- amorphous InGaZnO4 (cooled at 270 K/ps), O atom (bonded to 3 In and 1 Ga; 3.07 Å from the defect) at interstitial H (charge +1; as a hydroxyl; nearest metals Zn at 2.4 Å, In at 2.6 Å, Ga at 2.6 Å, In at 2.8 Å and In at 2.9 Å): r2SCAN (remark: such values missed their lab check; a learned potential made the glass) quadrupole coupling C_Q of ¹⁷O 3.04 MHz, field-gradient asymmetry η 0.74
- amorphous In-Zn oxide (In:Zn = 1:3), O atom (bonded to 1 In and 3 Zn; 2.72 Å from the defect) at interstitial H (charge -1; as a hydroxyl; nearest metals Zn at 2.4 Å, Zn at 2.5 Å, Zn at 2.6 Å, Zn at 2.6 Å and Zn at 2.7 Å): HSE06 on r2SCAN geometries (remark: such values missed their lab check; a learned potential made the glass; it may ionize in a larger cell; metals trap two of the electrons, and in HSE06 such forms are almost never as stable as charge +1) quadrupole coupling C_Q of ¹⁷O -2.53 MHz
- amorphous phase of In-Ga-Zn-O with 2:1:1 cation stoichiometry, O atom (bonded to 2 In and 1 Ga; 3.87 Å from the defect) at interstitial H (charge +1; as a hydroxyl; nearest metals Zn at 2.3 Å, Ga at 2.4 Å, Zn at 2.9 Å, Zn at 3.0 Å and In at 3.0 Å): r2SCAN (remark: such values missed their lab check; a learned potential made the glass; the structure isn't a minimum in HSE06) quadrupole coupling C_Q of ¹⁷O 5.21 MHz, field-gradient asymmetry η 0.19
- amorphous phase of In-Ga-Zn-O with 3:1:2 cation stoichiometry, O atom (bonded to 2 In, 1 Ga and 1 Zn; 3.75 Å from the defect) at interstitial H (charge -1; as a hydroxyl; nearest metals Zn at 2.3 Å, Zn at 2.5 Å, In at 2.8 Å, In at 2.8 Å and Zn at 2.9 Å): HSE06 on r2SCAN geometries (remark: such values missed their lab check; a learned potential made the glass; it may ionize in a larger cell; metals trap two of the electrons, and in HSE06 such forms are almost never as stable as charge +1) quadrupole coupling C_Q of ¹⁷O 2.09 MHz
- amorphous In-Ga-O with In:Ga = 1:2, O atom (bonded to 3 In and 1 Ga; 3.43 Å from the defect) at an O vacancy (charge 0; the missing O was bonded to 2 In and 1 Ga; nearest metals Ga at 1.6 Å, In at 1.9 Å, In at 2.4 Å, Ga at 3.0 Å and Ga at 3.4 Å): LAK on r2SCAN geometries (remark: such values missed their lab check; a learned potential made the glass; the sign means little, as η is near 1) quadrupole coupling C_Q of ¹⁷O 2.18 MHz
- amorphous In-Ga-Zn oxide (In:Ga:Zn = 3:1:1), O atom (bonded to 4 In; 3.39 Å from the defect) at an O vacancy (charge +2; the missing O was bonded to 2 In and 1 Zn; nearest metals In at 2.6 Å, In at 2.6 Å, Zn at 2.9 Å, Ga at 3.1 Å and In at 3.5 Å): LAK on r2SCAN geometries (remark: such values missed their lab check; a learned potential made the glass; includes a lasting rearrangement of the glass) quadrupole coupling C_Q of ¹⁷O 1.51 MHz
- amorphous In-Ga-O with In:Ga = 1:5, O atom (bonded to 2 In and 2 Ga; 2.88 Å from the defect) at an O vacancy holding one H (charge -1; as H on metal; the missing O was bonded to 1 In and 2 Ga; nearest metals Ga at 1.9 Å, In at 2.0 Å, Ga at 2.4 Å, Ga at 3.4 Å and Ga at 3.6 Å): r2SCAN (remark: such values missed their lab check; a learned potential made the glass; metals trap two of the electrons, and in HSE06 such forms are almost never as stable as charge +1) quadrupole coupling C_Q of ¹⁷O -2.59 MHz, field-gradient asymmetry η 0.57
- amorphous phase of In-Ga-Zn-O with 2:2:1 cation stoichiometry, O atom (bonded to 3 In and 1 Ga; 3.37 Å from the defect) at interstitial H (charge -1; as H on metal; nearest metals Zn at 1.9 Å, In at 1.9 Å, In at 2.1 Å, In at 3.2 Å and In at 3.3 Å): LAK on r2SCAN geometries (remark: such values missed their lab check; a learned potential made the glass; usually not the lowest form at this charge) quadrupole coupling C_Q of ¹⁷O 2.11 MHz
- amorphous phase of In-Ga-Zn-O with 10:1:1 cation stoichiometry, O atom (bonded to 4 In; 2.87 Å from the defect) at an O vacancy holding one H (charge -1; as H on metal; the missing O was bonded to 3 In; nearest metals In at 2.1 Å, In at 2.2 Å, In at 2.3 Å, In at 2.6 Å and In at 3.6 Å): LAK on r2SCAN geometries (remark: such values missed their lab check; a learned potential made the glass; it may ionize in a larger cell; metals trap two of the electrons, and in HSE06 such forms are almost never as stable as charge +1) quadrupole coupling C_Q of ¹⁷O 1.44 MHz
- amorphous In-Zn oxide (In:Zn = 5:1), O atom (bonded to 3 In and 1 Zn at 1.95 to 2.56 Å), defect-free, quenched sample 1: r2SCAN with semicore states (remark: such values missed their lab check; a learned potential made the glass) quadrupole coupling C_Q of ¹⁷O 2.43 MHz
- amorphous In2O3, O atom (bonded to 4 In at 2.15 to 2.37 Å), defect-free, quenched sample 4: HSE06 on r2SCAN geometries (remark: such values missed their lab check; a learned potential made the glass) quadrupole coupling C_Q of ¹⁷O -1.77 MHz
- amorphous phase of In-Ga-Zn-O with 1:2:1 cation stoichiometry, O atom (bonded to 1 In, 1 Ga and 1 Zn; 3.58 Å from the defect) at interstitial H (charge -1; as a hydroxyl; nearest metals Ga at 2.3 Å, In at 2.5 Å, Ga at 2.6 Å, In at 2.8 Å and Ga at 2.9 Å): LAK on r2SCAN geometries (remark: such values missed their lab check; a learned potential made the glass; it may ionize in a larger cell; metals trap two of the electrons, and in HSE06 such forms are almost never as stable as charge +1; includes a lasting rearrangement of the glass) quadrupole coupling C_Q of ¹⁷O 4.15 MHz
- amorphous phase of In-Ga-Zn-O with 1:1:2 cation stoichiometry, O atom (of a hydroxyl; neighbours Zn at 2.14 Å (which has 5 O), In at 2.18 Å (6 O), In at 2.37 Å (6 O); H at 0.967 Å; 0.97 Å from the defect) at interstitial H (charge +1; as a hydroxyl; nearest metals Zn at 2.5 Å, Zn at 2.6 Å, In at 2.7 Å, In at 2.8 Å and Ga at 2.9 Å): r2SCAN (remark: such values missed their lab check; a learned potential made the glass; includes a lasting rearrangement of the glass) quadrupole coupling C_Q of ¹⁷O -6.73 MHz, field-gradient asymmetry η 0.43
- amorphous In-Zn-O with In:Zn = 1:1, O atom (bonded to 2 In and 2 Zn; 2.93 Å from the defect) at interstitial H (charge +1; as a hydroxyl; nearest metals Zn at 2.2 Å, Zn at 2.4 Å, Zn at 2.5 Å, In at 2.6 Å and In at 2.7 Å): LAK on r2SCAN geometries (remark: such values missed their lab check; a learned potential made the glass; includes a lasting rearrangement of the glass) quadrupole coupling C_Q of ¹⁷O 2.78 MHz
- amorphous phase of In-Ga-Zn-O with 1:1:4 cation stoichiometry, O atom (bonded to 1 In, 1 Ga and 2 Zn at 1.86 to 2.23 Å), defect-free, melt-quenched sample 3: LAK on r2SCAN geometries (remark: such values missed their lab check; a learned potential made the glass) quadrupole coupling C_Q of ¹⁷O 3.45 MHz
- amorphous In-Zn-O with In:Zn = 2:1, O atom (bonded to 3 In and 1 Zn; 2.77 Å from the defect) at interstitial H (charge +1; as a hydroxyl; nearest metals Zn at 2.7 Å, In at 2.7 Å, In at 2.9 Å, Zn at 3.0 Å and In at 3.2 Å): LAK on r2SCAN geometries (remark: such values missed their lab check; a learned potential made the glass) quadrupole coupling C_Q of ¹⁷O 3.60 MHz